At the HSE06-D3(BJ)//r2SCAN+rVV10 level, the etch step (*Si)SiF3 + HF(g) → *SiH + SiF4(g) (HF breaking the last Si-Si back bond; once the site has reacted with 2 HF) on hydrogen-passivated Si0.5Ge0.5(100)-2×1 surface with a single H bonded to every dimer atom (Si site with initial bond lengths Si–F 1.58, 1.59, 1.59 Å and Si–Si 2.33 Å, 2.33 Å bond cleaved, 1.22 nm² cell) (remark: its k-points omit Γ, so the gap may be too wide; one random arrangement of the alloy) shows a theoretical gap of the thin slab with its surface states (before the step) of 2.20 eV, a highest occupied level of the slab (before the step, relative to vacuum) of -5.57 eV, a lowest unoccupied level of the slab (before the step, relative to vacuum) of -3.37 eV and a theoretical gap of the thin slab with its surface states (at the transition state) of 2.19 eV.
According to HSE06-D3(BJ)//r2SCAN+rVV10, the etch step (*O)2Si(CH3)2 + HF(g) + HF(g) → (*O)SiF(CH3)2 + *OH + HF(g) (HF breaking the Si-O back bond, with a second HF as the proton's relay) on amorphous SiO2 functionalized with Si-CH3 at 4.1 groups per nm² (site: Si, initial bonds: O 1.64 Å, O 1.65 Å, C 1.84 Å, C 1.85 Å, bond broken: 1.65 Å, cell area: 1.45 nm²) (remark: one patch of a glass that a learned potential made; one site of one small amorphous model) has a theoretical gap of the thin slab with its surface states (before the step) of 6.96 eV, a highest occupied level of the slab (before the step, relative to vacuum) of -7.94 eV and a lowest unoccupied level of the slab (before the step, relative to vacuum) of -0.98 eV.
According to r2SCAN+rVV10, the etch step (*Si)2(*SiH)Si(NH2) + HCl(g) → (*Si)2(*SiH)SiCl + NH3(g) (HCl replacing NH2) on Si(100)-(2×1), with one NH2 and one H on each dimer, and every NH2 on the same side of the row (1.18 nm² cell) (remark: its k-points omit Γ, so the gap may be too wide; the saddle covers only a later part of the step) has a theoretical gap of the thin slab with its surface states (at the transition state) of 1.57 eV.
According to r2SCAN+rVV10, the etch step (*Ge)3GeCl + H2O(g) → (*Ge)2GeCl(OH) + *GeH (H2O breaking the Ge-Ge back bond) on (111)-oriented germanium in which every top surface atom carries one Cl atom (in-plane cell area of 1.25 nm²) (remark: its k-points omit Γ, so the gap may be too wide) has a theoretical gap of the thin slab with its surface states (before the step) of 1.37 eV, a theoretical gap of the thin slab with its surface states (at the transition state) of 1.28 eV and a theoretical gap of the thin slab with its surface states (with the products adsorbed) of 1.43 eV.
At the r2SCAN+rVV10 level, the etch step (*NH)2(*O)Si(OH) + HF(g) + HF(g) → (*NH)2(*O)SiF + HF(g) + H2O(g) (HF replacing OH, with a second HF as the proton's relay) on NH2/OH/NH-terminated a-Si2N2O (1.7, 3.4 and 3.4 groups/nm², respectively) (site: Si, initial bonds: O 1.62 Å, O 1.66 Å, N 1.70 Å, N 1.73 Å, bond broken: 1.62 Å, cell area: 1.18 nm²) (remark: one patch of a glass that a learned potential made; one site of one small amorphous model; the surface is metastable, as it has a lower form) shows a theoretical gap of the thin slab with its surface states (before the step) of 4.44 eV.
According to HSE06-D3(BJ)//r2SCAN+rVV10, the etch step HCl(g) → Cl (on 1 Ga) + H (on 1 F) (HCl splitting its H-Cl bond, starting over Ga and O) on fluorinated β-Ga2O3(010), with 2.9 terminal F and 8.7 bridging F per nm² (in-plane cell area of 1.37 nm²) (remark: the surface is metastable, as it has a lower form) has a theoretical gap of the thin slab with its surface states (before the step) of 4.51 eV, a highest occupied level of the slab (before the step, relative to vacuum) of -9.85 eV and a lowest unoccupied level of the slab (before the step, relative to vacuum) of -5.34 eV.
According to HSE06-D3(BJ)//r2SCAN+rVV10, a neutral Sn atom on Si's site in clean Si(001)-2×1, with its top layer of P (simulation cell of area 2.36 nm²) (remark: includes a rearrangement of the surface; its k-points omit Γ, so the gap may be too wide) has a theoretical gap of the thin slab with its surface states (with Sn in the third atomic layer (under a dimer row)) of 1.60 eV, a highest occupied level of the slab (with Sn in the third atomic layer (under a dimer row), relative to vacuum) of -6.06 eV and a lowest unoccupied level of the slab (with Sn in the third atomic layer (under a dimer row), relative to vacuum) of -4.46 eV.
At the r2SCAN+rVV10 level, the etch step *AlCl + *O + HF(g) + H2O(g) → *AlCl-F + *O-H + H2O(g) (HF splitting its H-F bond over AlCl and O, with H2O as the proton's relay) on chlorinated α-Al2O3(0001) surface with 5.1 terminal Cl/nm² and 5.1 bridging OH/nm² (in-plane cell area of 1.37 nm²) (remark: the saddle covers only a later part of the step) shows a theoretical gap of the thin slab with its surface states (at the transition state) of 5.89 eV.
At the HSE06-D3(BJ)//r2SCAN+rVV10 level, a neutral Sn atom on Si's site in H-saturated Si(001)-(2×1) surface (simulation cell of area 2.36 nm²) (remark: its k-points omit Γ, so the gap may be too wide) shows a theoretical gap of the thin slab with its surface states (with Sn in the fourth atomic layer (between the dimer rows)) of 1.78 eV, a highest occupied level of the slab (with Sn in the fourth atomic layer (between the dimer rows), relative to vacuum) of -5.24 eV, a lowest unoccupied level of the slab (with Sn in the fourth atomic layer (between the dimer rows), relative to vacuum) of -3.47 eV, a theoretical gap of the thin slab with its surface states (with Sn in the fourth atomic layer (under a dimer row)) of 1.77 eV, a highest occupied level of the slab (with Sn in the fourth atomic layer (under a dimer row), relative to vacuum) of -5.24 eV and a lowest unoccupied level of the slab (with Sn in the fourth atomic layer (under a dimer row), relative to vacuum) of -3.47 eV.
At the HSE06-D3(BJ)//r2SCAN+rVV10 level, the etch step (*N)3Si(NH2) + HF(g) + H2O(g) → (*N)2SiF(NH2) + *NH + H2O(g) (HF breaking the Si-N back bond, with H2O as the proton's relay) on amorphous Si3N4 surface terminated with 4.3 NH2 and 4.3 NH per nm² (Si site with initial Si-N bond lengths of 1.72, 1.75, 1.77 and 1.77 Å, cleavage of the 1.77 Å bond, 1.16 nm² surface cell) (remark: one patch of a glass that a learned potential made; one site of one small amorphous model; the surface is metastable, as it has a lower form) shows a theoretical gap of the thin slab with its surface states (before the step) of 4.34 eV, a highest occupied level of the slab (before the step, relative to vacuum) of -5.17 eV and a lowest unoccupied level of the slab (before the step, relative to vacuum) of -0.83 eV.
At the HSE06-D3(BJ)//r2SCAN+rVV10 level, a neutral Al atom on Si's site in H-passivated Si(110) (simulation cell of area 1.25 nm²) (remark: its electronic state is in doubt; its k-points omit Γ, so the gap may be too wide) shows a theoretical gap of the thin slab with its surface states (with Al in the sixth atomic layer) of 0.13 eV, a highest occupied level of the slab (with Al in the sixth atomic layer, relative to vacuum) of -5.10 eV and a lowest unoccupied level of the slab (with Al in the sixth atomic layer, relative to vacuum) of -4.97 eV.
At the HSE06-D3(BJ)//r2SCAN+rVV10 level, the reaction OH* → O* + H* (decomposition of an adsorbed fragment; the group's H moves to a surface N atom that is three or more bonds from its site, and its O atom bonds to a surface Al atom that is two bonds from its site) at two bonded surface atoms (Al-OH and N-H) on otherwise clean AlN(11-20) (1.07 nm² cell) (remark: its k-points omit Γ, so the gap may be too wide) shows a theoretical gap of the thin slab with its surface states (before the step) of 4.24 eV, a highest occupied level of the slab (before the step, relative to vacuum) of -6.46 eV, a lowest unoccupied level of the slab (before the step, relative to vacuum) of -2.22 eV, a theoretical gap of the thin slab with its surface states (at the transition state) of 4.52 eV and a theoretical gap of the thin slab with its surface states (with the products adsorbed) of 4.25 eV.
At the r2SCAN+rVV10 level, the etch step HBr(g) → Br (on 1 Zn) + H (on 1 O) (HBr splitting its H-Br bond, starting over Zn and O) on bare wz-ZnO(10-10) slab (in-plane cell area of 1.34 nm²) shows a theoretical gap of the thin slab with its surface states (before the step) of 1.23 eV and a theoretical gap of the thin slab with its surface states (with the products adsorbed) of 1.26 eV.
At the HSE06-D3(BJ)//r2SCAN+rVV10 level, the reaction InCl(g) → InCl* (adsorption of a growth species) on clean GaP(110) (1.25 nm² cell) (remark: its k-points omit Γ, so the gap may be too wide) shows a theoretical gap of the thin slab with its surface states (before adsorption) of 2.34 eV, a highest occupied level of the slab (before adsorption, relative to vacuum) of -6.03 eV, a lowest unoccupied level of the slab (before adsorption, relative to vacuum) of -3.69 eV, a theoretical gap of the thin slab with its surface states (with the molecule adsorbed) of 2.33 eV, a highest occupied level of the slab (with the molecule adsorbed, relative to vacuum) of -6.47 eV and a lowest unoccupied level of the slab (with the molecule adsorbed, relative to vacuum) of -4.14 eV.
At the r2SCAN+rVV10 level, the etch step (*C)SiH3 + H(g) → *C• + SiH4(g) (H• breaking the last Si-C back bond, from the Si side; once the site has reacted with 2 H2) on H-covered 4H-SiC(0001) with one adatom bound to each topmost Si (in-plane cell area of 0.98 nm²) (remark: on the hexagonally stacked one of this polytype's two terraces; other bonds change too) shows a theoretical gap of the thin slab with its surface states (at the transition state) of 1.13 eV.
According to r2SCAN+rVV10, the etch step *NH2 + *NH → *N + NH3(g) (NH3 forming from NH2 and a neighbouring NH; once the site has reacted with 3 HF) on bare (10-10) surface of GaN (in-plane cell area of 0.99 nm²) (remark: the initial surface may have a lower form) has a theoretical gap of the thin slab with its surface states (before the step) of 2.07 eV.